Within RPA@PBEsol, GaCo2V (space group P4/mmm, tetragonal) (P4/mmm ordered phase, 33% dissimilar pairs) (remark: doubtful: it includes the strain energy of another functional's geometry) is found to have a total energy with respect to the Fm-3m-ordered phase of 84.21 meV/atom.
Within SCAN, AgRh2Ge (space group P4/mmm, tetragonal) (P4/mmm ordered phase, 67% dissimilar pairs) (remark: doubtful: it includes the strain energy of another functional's geometry) is found to have a total energy with respect to the Fm-3m-ordered phase of 78.49 meV/atom.
InFeIr2 (space group Pm-3m) was studied in r2SCAN-L (remark: doubtful: it includes the strain energy of another functional's geometry), where its total energy with respect to the Fm-3m-ordered phase equals -29.69 meV/atom.
Within DFT-LDA, Ca6SnSiO2 (space group P4/mmm) (P4/mmm order with 33% unlike pairs) (remark: doubtful: it includes the strain energy of another functional's geometry) is found to have a total energy with respect to the Fm-3m-ordered phase of -3.373 meV/atom.
Al2NiPt (space group P4/mmm, tetragonal) (P4/mmm ordered phase, 33% dissimilar pairs) was studied in DFT (PBEsol) (remark: doubtful), where its total energy with respect to the Fm-3m-ordered phase equals 23.85 meV/atom.
TlAuPd2 (space group Pm-3m, cubic) was studied in SCAN (remark: doubtful: it includes the strain energy of another functional's geometry), where its total energy with respect to the Fm-3m-ordered phase equals 38.83 meV/atom.
Sr2AlNbO6 (space group P4/mmm) (P4/mmm order with 33% unlike pairs) was studied in DFT (PBEsol), where its total energy with respect to the Fm-3m-ordered phase equals 55.87 meV/atom.
Within r2SCAN meta-GGA, InPt2Zr (space group Pm-3m, cubic) (remark: doubtful) is found to have a total energy with respect to the Fm-3m-ordered phase of 43.47 meV/atom.
Within mBEEF, GdAg2In (space group Pm-3m) (remark: doubtful: it includes the strain energy of another functional's geometry) is found to have a total energy with respect to the Fm-3m-ordered phase of 152.4 meV/atom.
Within SevenNet-l3i5 (machine-learned potential), PtNiFe6N2 (space group P4/mmm, tetragonal) (P4/mmm ordered phase, 33% dissimilar pairs) is found to have a total energy with respect to the Fm-3m-ordered phase of -42.33 meV/atom.
FeMnTi2 (space group P4/mmm, tetragonal) (P4/mmm ordered phase, 33% dissimilar pairs) was studied in DFT-LDA (remark: doubtful), where its total energy with respect to the Fm-3m-ordered phase equals 0.058 meV/atom.
Within r2SCAN meta-GGA, RuTiSr2O6 (space group P4/mmm, tetragonal) (P4/mmm ordered phase, 67% dissimilar pairs) (remark: doubtful) is found to have a total energy with respect to the Fm-3m-ordered phase of 25.19 meV/atom.
NbHfPb2O6 (space group P4/mmm, tetragonal) (P4/mmm ordered phase, 33% dissimilar pairs) was studied in r2SCAN+SOC (remark: doubtful: it includes the strain energy of another functional's geometry), where its total energy with respect to the Fm-3m-ordered phase equals -3.140 meV/atom.
Within r2SCAN meta-GGA, AlZnIr2 (space group P4_2/mmc, tetragonal) is found to have a total energy with respect to the Fm-3m-ordered phase of 4.023 meV/atom.
Within DFT-LDA, Sr6AlGaO2 (space group P4/mmm) (P4/mmm order with 33% unlike pairs) (remark: doubtful: it includes the strain energy of another functional's geometry) is found to have a total energy with respect to the Fm-3m-ordered phase of -0.552 meV/atom.
NbRu2Al (space group P4/mmm) (P4/mmm order with 33% unlike pairs) was studied in RPA@r2SCAN, where its total energy with respect to the Fm-3m-ordered phase equals 83.67 meV/atom.